formula, symmetry, method, result
MgNbB₄, Immm, r2SCAN meta-GGA, "bare Drude plasma energy 5.27 eV; minimum principal-axis bare plasma energy ħω_p,min 3.97 eV; lowest bulk plasmon energy 22.02 eV; solar absorptance of an opaque sample 47 %; T_vis of a 10 nm film 30 %; hyperbolic bandwidth 0.00 eV"
Pt₄AgAu₄, I4/mmm, r2SCAN meta-GGA, "bare Drude plasma energy 6.16 eV; minimum principal-axis bare plasma energy ħω_p,min 5.79 eV; LSPR quality factor −ε′/ε″ (λ = 633 nm) 0.58; solar absorptance of an opaque sample 31 %; T_vis of a 10 nm film 25 %; hyperbolic bandwidth 0.00 eV"
LaPd₈Bi₂, Immm, r2SCAN meta-GGA, "bare Drude plasma energy 3.25 eV; minimum principal-axis bare plasma energy ħω_p,min 2.30 eV; lowest bulk plasmon energy 10.70 eV; LSPR quality factor −ε′/ε″ (λ = 633 nm) 0.39; solar absorptance of an opaque sample 39 %; T_vis of a 10 nm film 28 %"
Mg₃Rh₂Pd, Cmmm, r2SCAN meta-GGA, "bare Drude plasma energy 5.82 eV; minimum principal-axis bare plasma energy ħω_p,min 5.59 eV; lowest bulk plasmon energy 14.99 eV; LSPR quality factor −ε′/ε″ (λ = 633 nm) 0.38; solar absorptance of an opaque sample 36 %; T_vis of a 10 nm film 28 %"
Hf₃Mn₂Zn, P4/mmm, r2SCAN meta-GGA, "bare Drude plasma energy 4.12 eV; minimum principal-axis bare plasma energy ħω_p,min 2.33 eV; lowest bulk plasmon energy 16.17 eV; solar absorptance of an opaque sample 45 %; T_vis of a 10 nm film 33 %; hyperbolic bandwidth 0.00 eV"
Sc3As2, Pnma, r2SCAN meta-GGA, "bare Drude plasma energy 1.75 eV; minimum principal-axis bare plasma energy ħω_p,min 1.07 eV; lowest bulk plasmon energy 16.73 eV; solar absorptance of an opaque sample 58 %; T_vis of a 10 nm film 46 %; hyperbolic bandwidth 0.00 eV"
Sc4Pd2CuIn, R-3m, r2SCAN meta-GGA, "bare Drude plasma energy 4.17 eV; minimum principal-axis bare plasma energy ħω_p,min 4.09 eV; lowest bulk plasmon energy 12.49 eV; LSPR quality factor −ε′/ε″ (λ = 633 nm) 0.10; solar absorptance of an opaque sample 43 %; T_vis of a 10 nm film 48 %"
NbZn₄, Imma, r2SCAN meta-GGA, "bare Drude plasma energy 3.39 eV; minimum principal-axis bare plasma energy ħω_p,min 2.75 eV; lowest bulk plasmon energy 15.05 eV; solar absorptance of an opaque sample 48 %; T_vis of a 10 nm film 27 %; hyperbolic bandwidth 0.00 eV"
MgPd5Au6, Cmmm, r2SCAN meta-GGA, "bare Drude plasma energy 5.64 eV; minimum principal-axis bare plasma energy ħω_p,min 4.94 eV; LSPR quality factor −ε′/ε″ (λ = 633 nm) 0.47; solar absorptance of an opaque sample 35 %; T_vis of a 10 nm film 30 %; hyperbolic bandwidth 0.00 eV"
Ca₃Mg₇Cu₂, R-3m, r2SCAN meta-GGA, "bare Drude plasma energy 4.86 eV; minimum principal-axis bare plasma energy ħω_p,min 4.40 eV; lowest bulk plasmon energy 10.14 eV; LSPR quality factor −ε′/ε″ (λ = 633 nm) 2.3; solar absorptance of an opaque sample 19 %; T_vis of a 10 nm film 45 %"
TaFeNi₂, P4/mmm, r2SCAN meta-GGA, bare Drude plasma energy 3.49 eV; lowest bulk plasmon energy 16.78 eV; solar absorptance of an opaque sample 41 %; T_vis of a 10 nm film 12 %; hyperbolic bandwidth 0.00 eV; ⟨ε_2^inter⟩ (800–2500 nm) 34
WMo₂, Fmmm, r2SCAN meta-GGA, "bare Drude plasma energy 7.92 eV; minimum principal-axis bare plasma energy ħω_p,min 7.59 eV; lowest bulk plasmon energy 10.91 eV; solar absorptance of an opaque sample 35 %; T_vis of a 10 nm film 15 %; hyperbolic bandwidth 0.00 eV"